Crystal, Symmetry, System, Functional, Remark, Result
α-Ga2O3, R-3c, "Mn on Ga's site, charge +1, 3 unpaired electrons, no free-carrier scattering, averaged over directions", PBEsol (partly with r2SCAN force constants) + T-matrix and Boltzmann transport, the same calculation in r2SCAN missed its lab check on dopants that give free carriers; the defect's scattering is probably a little low; leaves out scattering by the defect's spin or reorientation, defect density threshold for 10% suppression of κ_ph at T = 300 K 3.1e+20 cm^-3
ZnTe, F-43m, "P on Te's site, charge -1, no free-carrier scattering", HSE06 (partly with r2SCAN force constants) + T-matrix and Boltzmann transport, the same calculation in r2SCAN missed its lab check on dopants that give free carriers; the defect's scattering is probably a little low, defect density threshold for 10% suppression of κ_ph at T = 300 K 3.7e+19 cm^-3; defect density threshold for 50% suppression of κ_ph at T = 300 K 5.2e+20 cm^-3
zinc-blende GeSi, -, "Rh on the Ge site, ordered cell, neutral defect with 1 unpaired spin", PBEsol (partly with r2SCAN force constants) + T-matrix and Boltzmann transport, "the same calculation in r2SCAN missed its lab check; leaves out scattering by the defect's spin or reorientation; rough, as its electronic state depends on the k-points; the real, disordered material conducts heat much less well", defect density threshold for 10% suppression of κ_ph at T = 300 K 8.2e+17 cm^-3; defect density threshold for 50% suppression of κ_ph at T = 300 K 2.4e+19 cm^-3
m-HfO2, -, "P in an interstitial position, q = +3, without phonon-carrier scattering, orientational average", PBEsol (partly with r2SCAN force constants) + T-matrix and Boltzmann transport, the same calculation in r2SCAN missed its lab check on dopants that give free carriers; the defect's scattering is probably a little low; the host's anharmonic force constants fit less well than usual, defect density threshold for 10% suppression of κ_ph at T = 300 K 2.7e+19 cm^-3; defect density threshold for 50% suppression of κ_ph at T = 300 K 4.3e+20 cm^-3
zinc-blende BP, "F-43m, cubic", "Al in an interstitial position, charge state +2, 1 unpaired electron, free-carrier scattering neglected", HSE06 (partly with r2SCAN force constants) + T-matrix and Boltzmann transport, "the same calculation in r2SCAN missed its lab check on dopants that give free carriers; leaves out scattering by the defect's spin or reorientation; from a small supercell, whose images affect the defect strongly; the force constants are rough", defect density threshold for 10% suppression of κ_ph at T = 300 K 4.3e+18 cm^-3; defect density threshold for 50% suppression of κ_ph at T = 300 K 7e+19 cm^-3
bixbyite In2O3, -, "Zn on the In site, In(C2) site, charge 0, 1 unpaired electron", HSE06 (partly with r2SCAN force constants) + T-matrix and Boltzmann transport, the same calculation in r2SCAN missed its lab check; leaves out scattering by the defect's spin or reorientation; the change in the bonds probably reaches beyond the atoms calculated, defect density threshold for 10% suppression of κ_ph at T = 300 K 4.4e+19 cm^-3; defect density threshold for 50% suppression of κ_ph at T = 300 K 7.8e+20 cm^-3
zinc-blende AlAs, -, "Cr on the Al site, -1 charge state with 4 unpaired e⁻, excluding scattering by free carriers", PBEsol (partly with r2SCAN force constants) + T-matrix and Boltzmann transport, "the same calculation in r2SCAN missed its lab check on dopants that give free carriers; the defect's scattering is probably a little low; leaves out scattering by the defect's spin or reorientation; from a small supercell, whose images affect the defect strongly; sensitive to a small gap between the defect's levels", defect density threshold for 10% suppression of κ_ph at T = 300 K 1.1e+18 cm^-3; defect density threshold for 50% suppression of κ_ph at T = 300 K 2.4e+19 cm^-3
w-AlN, -, "Cr in an interstitial position, charge state +3, 3 unpaired electrons, free-carrier scattering neglected, directionally averaged", HSE06 (partly with r2SCAN force constants) + T-matrix and Boltzmann transport, the same calculation in r2SCAN missed its lab check on dopants that give free carriers; the defect's scattering is probably a little low; leaves out scattering by the defect's spin or reorientation, defect density threshold for 10% suppression of κ_ph at T = 300 K 4.6e+18 cm^-3; defect density threshold for 50% suppression of κ_ph at T = 300 K 6.2e+19 cm^-3
zinc-blende InAs, F-43m, "Bi on As's site, neutral", PBEsol (partly with r2SCAN force constants) + T-matrix and Boltzmann transport, the same calculation in r2SCAN missed its lab check; the host's gap nearly or wholly closes in this functional, defect density threshold for 10% suppression of κ_ph at T = 300 K 6.1e+18 cm^-3; defect density threshold for 50% suppression of κ_ph at T = 300 K 1.7e+20 cm^-3
wurtzite InN, P63mc, "Zr on In's site, charge +1, no free-carrier scattering, averaged over directions", HSE06 (partly with r2SCAN force constants) + T-matrix and Boltzmann transport, the same calculation in r2SCAN missed its lab check on dopants that give free carriers; the defect's scattering is probably a little low, defect density threshold for 10% suppression of κ_ph at T = 300 K 1.5e+19 cm^-3; defect density threshold for 50% suppression of κ_ph at T = 300 K 3.7e+20 cm^-3
C, Fd-3m, "Fe on C's site, charge +1, 1 unpaired electron, no free-carrier scattering", r2SCAN + T-matrix and Boltzmann transport, this method missed its lab check on dopants that give free carriers; leaves out scattering by the defect's spin or reorientation, defect density threshold for 10% suppression of κ_ph at T = 300 K 1.6e+18 cm^-3; defect density threshold for 50% suppression of κ_ph at T = 300 K 2.5e+19 cm^-3
rock-salt MgO, -, "Zn in an interstitial position, charge-neutral", HSE06 (partly with r2SCAN force constants) + T-matrix and Boltzmann transport, the same calculation in r2SCAN missed its lab check, defect density threshold for 10% suppression of κ_ph at T = 300 K 9e+18 cm^-3; defect density threshold for 50% suppression of κ_ph at T = 300 K 1.3e+20 cm^-3
Ga1 In1 O4 Zn1, "R3m, rhombohedral", "La on the Zn site, ordered structure, charge state +1, phonon-carrier scattering neglected, directionally averaged", r2SCAN + T-matrix and Boltzmann transport, "this method missed its lab check on dopants that give free carriers; the defect's scattering is probably a little low; the real, disordered material conducts heat much less well", defect density threshold for 50% suppression of κ_ph at T = 300 K 1.5e+20 cm^-3
diamond cubic Si, Fd-3m, "I on Si's site, charge +2, 1 unpaired electron, no free-carrier scattering", PBEsol (partly with r2SCAN force constants) + T-matrix and Boltzmann transport, "the same calculation in r2SCAN missed its lab check on dopants that give free carriers; leaves out scattering by the defect's spin or reorientation; from a small supercell, whose images affect the defect strongly", defect density threshold for 10% suppression of κ_ph at T = 300 K 1.7e+18 cm^-3; defect density threshold for 50% suppression of κ_ph at T = 300 K 4e+19 cm^-3
BN, F-43m, "H on N's site, neutral, H relaxed off the site", PBEsol (partly with r2SCAN force constants) + T-matrix and Boltzmann transport, "the same calculation in r2SCAN missed its lab check; from a small supercell, whose images affect the defect strongly; rough, as a distortion around the defect is nearly unstable", defect density threshold for 10% suppression of κ_ph at T = 300 K 2e+18 cm^-3; defect density threshold for 50% suppression of κ_ph at T = 300 K 3.3e+19 cm^-3
3C-SiC, -, "vanadium on the C site, charge state +1, 2 unpaired electrons, off-site V resembling a vacancy-interstitial pair, free-carrier scattering neglected", HSE06 (partly with r2SCAN force constants) + T-matrix and Boltzmann transport, the same calculation in r2SCAN missed its lab check on dopants that give free carriers; the defect's scattering is probably a little low; leaves out scattering by the defect's spin or reorientation; may not be converged in the phonon mesh, defect density threshold for 10% suppression of κ_ph at T = 300 K 1.6e+18 cm^-3; defect density threshold for 50% suppression of κ_ph at T = 300 K 2.6e+19 cm^-3
wurtzite ZnO, "P63mc, hexagonal", "Co on the Zn site, charge state +1, 4 unpaired electrons, free-carrier scattering neglected, directionally averaged", HSE06 (partly with r2SCAN force constants) + T-matrix and Boltzmann transport, the same calculation in r2SCAN missed its lab check on dopants that give free carriers; the defect's scattering is probably a little low; leaves out scattering by the defect's spin or reorientation; the change in the bonds probably reaches beyond the atoms calculated, defect density threshold for 10% suppression of κ_ph at T = 300 K 1.1e+20 cm^-3
sapphire (Al2O3), -, "Hf on the Al site, q = -1, without phonon-carrier scattering, orientational average", HSE06 (partly with r2SCAN force constants) + T-matrix and Boltzmann transport, the same calculation in r2SCAN missed its lab check on dopants that give free carriers; the defect's scattering is probably a little low; may not be converged in the phonon mesh, defect density threshold for 10% suppression of κ_ph at T = 300 K 1e+19 cm^-3; defect density threshold for 50% suppression of κ_ph at T = 300 K 1.8e+20 cm^-3
Al1 Sb1, "F-43m, cubic", "La on the Al site, neutral, La relaxed off-center, resembling a vacancy-interstitial pair", PBEsol (partly with r2SCAN force constants) + T-matrix and Boltzmann transport, the same calculation in r2SCAN missed its lab check, defect density threshold for 10% suppression of κ_ph at T = 300 K 1.3e+18 cm^-3; defect density threshold for 50% suppression of κ_ph at T = 300 K 2.7e+19 cm^-3